Q: What does r²SCAN give for Mg2Ir5ZnB2 [P4/mbm] (r2SCAN structure)?
A: The ρ₀λ product along a (constant mean free path approximation) is 20.0 ×10⁻¹⁶ Ω m², the (ρ₀λ)_c, constant mean free path is 7.17 ×10⁻¹⁶ Ω m² and the ρλ (constant λ, from direction-averaged σ) is 12.5 ×10⁻¹⁶ Ω m².

Task: estimate the r²SCAN result for a substitutional P impurity at the Si site in sinoite (disilicon dinitride oxide) (charge -1) (remark: such values missed their lab check).
Answer: O 1s XPS binding energy shift from the pristine host (initial-state approximation, one atom 1.5 Å away from the defect center) -0.23 eV, initial-state chemical shift of the N 1s binding energy with respect to the defect-free host, averaged over 2 atoms located 1.6 Å from the center of the defect -0.43 eV, N 1s XPS binding energy shift from the pristine host (initial-state approximation, one atom 2.4 Å away from the defect center) -3.27 eV, initial-state chemical shift of the Si 2p binding energy with respect to the defect-free host, averaged over 2 atoms located 2.8 Å from the center of the defect -0.50 eV, initial-state Si 2p core-level binding energy shift relative to the pristine crystal, averaged over 2 atoms at 3.0 Å from the defect center (lower value of 2 inequivalent site types at that distance) -0.52 eV and initial-state ΔE$_B$(Si 2p) w.r.t. perfect crystal (one atom at r = 3.0 Å from defect center, higher-valued of 2 site types at this r) -0.43 eV